Calculated properties

Formula  Space group  System  Theory  Remark  Result
HCHO adsorption complex on clean Cu(111)  -  coverage 1.14 per nm², intact  vdW-DF2  the same calculation in r2SCAN+rVV10 missed its lab check  adsorption energy (negative if bound) -0.23 eV
NiSi  Pnma  In on Ni's site  RPBE  not checked against measurements  ΔE$_{f}$ relative to the most stable In site (Ni-rich limit set by E$_{f}$ = 0 for a native defect) 3.60 eV; ΔE$_{f}$ relative to the most stable In site (Si-rich limit set by E$_{f}$ = 0 for a native defect) 0.00 eV; formation energy relative to the most stable In site, at the midpoint of the chemical potential range 1.73 eV
clean W(110)  -  C atom (in C3H9Si; bonded to 3 H and Si, and to W of the surface; one of 2 alike) of the adsorbed product of the step SiMe3(NMe2) → SiMe3* + NMe2*, coverage 0.88 per nm²  r2SCAN on r2SCAN+rVV10 geometries  the product may have lower forms  net Bader charge of the carbon atom in the ground state -0.71 e; Bader charge on C in the core-hole state, including the charge of the hole -1.41 e; gain in QTAIM electron population of the adsorbate due to the core hole (exaggerates the charge transfer) 0.60; difference between the highest and lowest initial-state C 1s shifts of like atoms 0.07 eV
gallium zinc oxide (amorphous, 1 Ga per 5 Zn)  -  O atom (bonded to 1 Ga and 3 Zn; 3.35 Å from the defect) at an O vacancy holding two H (charge 0; as two H on metals; the missing O was bonded to 2 Ga and 1 Zn; nearest metals Ga at 1.7 Å, Zn at 1.9 Å, Ga at 2.9 Å, Zn at 3.4 Å and Zn at 3.6 Å)  HSE06 on r2SCAN geometries  such values missed their lab check; a learned potential made the glass; includes a lasting rearrangement of the glass; the sign means little, as η is near 1  C_Q(¹⁷O) 2.49 MHz
the aqueous cleavage of the Si-O bond of Si(OSiH3)2(OH)-OSiH3 (a cluster model of SiO2) by water (helped by H2PO4⁻)  -  3 further explicit waters, etchant at 1 mol/L, associative path  PBE0-D3(BJ)/SMD//B3LYP-D4  this method missed its lab check; in ωB97M-V/SMD it lies below a neighboring minimum, so is no barrier from that side  G(TS3, H transfer) − G(isolated reactants) at 25 °C 52.8 kJ mol⁻¹; Gibbs free energy change at 25 °C on going from the separated reactants to transition state 4 (breaking of the Si-O bond) 56.0 kJ mol⁻¹
the aqueous oxidation of the Si-Sb bond of SiH2(OH)-SbH2 (a cluster model of antimony-doped silicon) by peracetic acid  -  3 further explicit waters, etchant at 1 mol/L, multistep oxidation  ωB97M-V/SMD//B3LYP-D4  this method missed its lab check  relative Gibbs energy of the pre-reactive complex (25 °C, separated reactants as zero) 19.5 kJ mol⁻¹; Gibbs energy of the first transition state relative to the separated reactants (Sb-O forms and O-O breaks, 25 °C) 91.1 kJ/mol; Gibbs energy of the first intermediate relative to the separated reactants (with the bond whole after the oxidant has split, 25 °C) -233.8 kJ/mol; Gibbs energy of the second intermediate relative to the separated reactants (with the bond whole after the oxidant has split, 25 °C) -226.3 kJ/mol; Gibbs energy of the third transition state relative to the separated reactants (Si-O forms and Si-Sb breaks, 25 °C) -179.6 kJ/mol; product-complex free energy at 25 °C, referenced to the free reactants -409.8 kJ mol⁻¹
gaseous PMe2(NEt2)  -  name: (diethylamino)dimethylphosphine  ωB97X-D3(BJ)  -  center–ligand internuclear distance R(P–C) 1.837 Å; d(P–N) 1.693 Å; C-P-C bond angle 98 °; smallest C–P–N valence angle 102 °; widest C–P–N angle 105 °
CCC(C)CCHC(C)O* dissociation into CCC(C)CCHCO* and C* on Ru(10$\bar{1}$1)  -  -  RPBE//rev-vdW-DF2  -  E$_{a}$ from the adsorbed reactant 0.93 eV
the bcc W(110) / 7 atomic planes of bcc Ta(110) / bcc W(110) junction  -  listed from the bottom up, strained by up to 2.7%, close-packed rows parallel  r2SCAN  this method missed its lab check; an idealized interface  adhesion energy between the tantalum layer and the upper tungsten 6.46 J/m²
gaseous SiH3(NsBu2)  -  name: (di-sec-butylamino)silane (DSBAS)  binary-encounter-Bethe (BEB) theory on Hartree-Fock orbitals with an ωB97M-V threshold  not checked against measurements  ionization rate constant K$_{iz}$ for Maxwellian electrons at T$_{e}$ = 2 eV 5.9e-16 m³/s; ionization rate constant K$_{iz}$ for Maxwellian electrons at T$_{e}$ = 3 eV 4.6e-15 m³/s; ionization rate constant K$_{iz}$ for Maxwellian electrons at T$_{e}$ = 5 eV 3.1e-14 m³/s; ionization rate constant K$_{iz}$ for Maxwellian electrons at T$_{e}$ = 10 eV 1.7e-13 m³/s
otherwise H-terminated Ge(001)-(2×1)  -  reaction GeH4(g) → GeH3* + H* (dissociative adsorption; GeH3 goes to the Ge atom and H to the Sn atom) at the two atoms of one dimer (bare Ge and bare Sn), 2.56 nm² cell  transition-state theory on HSE06-D3(BJ)//r2SCAN+rVV10 with a ωB97M-V cluster correction  r2SCAN+rVV10 missed its lab check on barriers  log10(rate/s⁻¹) per free site from the gas at 1 Torr, 300 °C -4.6; log10(rate/s⁻¹) per free site from the gas at 1 Torr, 400 °C -3.5; log10(rate/s⁻¹) per free site from the gas at 1 Torr, 500 °C -2.6; common logarithm of the rate constant in s⁻¹ for the adsorbed reactant to cross the barrier at 300 °C 1.4; common logarithm of the rate constant in s⁻¹ for the adsorbed reactant to cross the barrier at 400 °C 3.1; common logarithm of the rate constant in s⁻¹ for the adsorbed reactant to cross the barrier at 500 °C 4.3
a free-standing (110) film of 2 cation layers cut from polar orthorhombic (Pmn21) HfO2  -  indexed on a 3.4 × 5.1 × 3.8 Å cell, bare  HSE06 on r2SCAN+rVV10 geometries  not checked against measurements; the k-mesh can miss a band edge  EA (bulk band edge, mean of both faces) 2.49 eV